orthorhombic ordered In0.5Al0.5P0.5Sb0.5 in Pmm2, orthorhombic, P(In) (q = 0) (site 2 of 3), 24-atom supercell, referenced to the pure elements; HSE (remark: doubtful: it includes the strain energy of another functional's geometry); formation enthalpy: 2.35 eV
orthorhombic RuRhPtAl3 in Amm2, orthorhombic, Rh(Pt) (q = 0), 24-atom supercell, referenced to the pure elements; r²SCAN; formation enthalpy: -0.21 eV
monoclinic Bi3SbSTe5 in Cm, monoclinic, V(Te) (q = 0) (site 3 of 5), 30-atom supercell, referenced to the pure elements; MS0 (remark: doubtful: it includes the strain energy of another functional's geometry); formation enthalpy: 1.66 eV
cubic Cs2NaAlF6 in Fm-3m, cubic, Na(Al) (q = 0), 40-atom supercell, referenced to the pure elements; DFT-LDA (remark: doubtful: it includes the strain energy of another functional's geometry); formation enthalpy: 10.98 eV
monoclinic ordered PtS0.4Se1.2Te0.4 in Cm, monoclinic, V(Pt) (q = 0) (next to 4 Se and 2 Te), 30-atom supercell, referenced to the pure elements; r2SCAN+D3(BJ); formation enthalpy: 2.94 eV
trigonal ordered Hf0.25Zr0.5Ti0.25N in P3m1, trigonal, V(N) (q = 0) (next to 3 Hf and 3 Zr), 32-atom supercell, referenced to the pure elements; r2SCAN-L (remark: doubtful: it includes the strain energy of another functional's geometry); formation enthalpy: 3.70 eV
tetragonal RbLiCdS2 in I-4m2, tetragonal, Li(Cd) (q = 0), 25-atom supercell, referenced to the pure elements; MACE-MPA-0 (machine-learned potential); formation enthalpy: -0.74 eV
rhombohedral ordered AlAs0.6Sb0.4 in R3m, rhombohedral, V(As) (q = 0) (site 2 of 3), 40-atom supercell, referenced to the pure elements; HSE (remark: doubtful: it includes the strain energy of another functional's geometry); formation enthalpy: 4.36 eV
hexagonal Hf2CSb in P63/mmc, hexagonal, V(Hf) (q = 0), 32-atom supercell, referenced to the pure elements; SevenNet-0 (machine-learned potential); formation enthalpy: 3.48 eV
hexagonal Hf6RhSn2 in P-62m, hexagonal, Hf(Sn) (q = 0), 27-atom supercell, referenced to the pure elements; GGA-PBEsol; formation enthalpy: 1.52 eV
cubic Li9NS3 in Pm-3m, cubic, V(Li) (q = 0) (8-fold site), 52-atom supercell, referenced to the pure elements; MACE-MPA-0 (machine-learned potential); formation enthalpy: -0.08 eV
Na5H4F in R-3m, neutral H vacancy (site 2 of 2), 40-atom cell, from the pure elements; PET-OMat-S (machine-learned potential); formation enthalpy: 1.17 eV
triclinic Cd3Hg3SeTe5 in P1, triclinic, V(Hg) (q = 0) (next to 4 Te), 24-atom supercell, referenced to the pure elements; HSE (remark: doubtful: it includes the strain energy of another functional's geometry); formation enthalpy: 2.47 eV
orthorhombic Rh2Cd5 in Pbam, orthorhombic, V(Cd) (q = 0) (site 3 of 3), supercell size: 28 atoms, chemical potential limit: Rh-rich; r2SCAN+SOC (remark: doubtful: it includes the strain energy of another functional's geometry); formation enthalpy: 0.78 eV
monoclinic NbWMo2Se8 in Cm, monoclinic, H(i) (q = 0), 24-atom supercell, referenced to the pure elements; DFT-LDA (remark: doubtful: it includes the strain energy of another functional's geometry); formation enthalpy: 0.14 eV
tetragonal RuRhCo in I4mm, tetragonal, V(Ru) (q = 0), 27-atom supercell, referenced to the pure elements; HSE (remark: doubtful: it includes the strain energy of another functional's geometry); formation enthalpy: 0.70 eV
orthorhombic Ca5InGa2 in Fmmm, orthorhombic, In(Ca) (q = 0) (14-fold site), 32-atom supercell, referenced to the pure elements; r²SCAN; formation enthalpy: -0.22 eV
triclinic AgMnInTe3 in P1, triclinic, Te(i) (q = 0), 36-atom supercell, referenced to the pure elements; mBEEF (remark: doubtful: it includes the strain energy of another functional's geometry); formation enthalpy: 1.51 eV
triclinic Ti8C3N5 in P-1, triclinic, N(C) (q = 0) (site 2 of 2), 32-atom supercell, referenced to the pure elements; r²SCAN; formation enthalpy: -1.64 eV
tetragonal YCuMnGe2 in I-4m2, tetragonal, V(Mn) (q = 0), 25-atom supercell, referenced to the pure elements; r²SCAN; formation enthalpy: 0.76 eV
monoclinic Sc4AsTe4 in C2/m, monoclinic, V(Sc) (q = 0) (next to 2 As and 4 Te), 27-atom supercell, referenced to the pure elements; r²SCAN; formation enthalpy: 2.80 eV
HfSeHBr, V(Se) (q = 0) in a sheet, 36-atom supercell, referenced to the pure elements; HSE; formation enthalpy: 3.34 eV
tetragonal YbRu2P2 in I4/mmm, tetragonal, P(Ru) (q = 0), 25-atom supercell, referenced to the pure elements; GGA-PBEsol; formation enthalpy: 2.97 eV
TiSn3S6Se2 in R-3m, neutral Li interstitial, 24-atom cell, from the pure elements; DFT-LDA (remark: doubtful: it includes the strain energy of another functional's geometry); formation enthalpy: -2.66 eV